Crystal  Symmetry  System  Functional  Remark  Highest-frequency Γ mode without LO–TO splitting [cm-1]
RhCoCu4Al6  P2/m  -  SevenNet-l3i5 (machine-learned potential)  without LO-TO splitting  455
Na3PS2Se2  Fmm2  -  PET-OMAD-S (machine-learned potential)  without LO-TO splitting  526
BaI2  P-62m  -  PBE+D3(BJ)  without LO-TO splitting  110
CoCuAl2  P4/mmm  external pressure of 2 GPa  EAM (force field)  without LO-TO splitting  288
CuPt-ordered In2PAs  -  -  GFN1-xTB (tight binding)  without LO-TO splitting  327
NaCd3  Pm-3m  -  AM05  without LO-TO splitting  219
Cd4Pb2S5Te  P3m1  -  PET-MAD-S 1.6+D3(BJ) (machine-learned potential)  without LO-TO splitting  290
WS2  -  2D sheet, uniaxial strain of +1% in the sheet plane, transverse to the shortest primitive vector  GFN1-xTB (tight binding)  without LO-TO splitting  447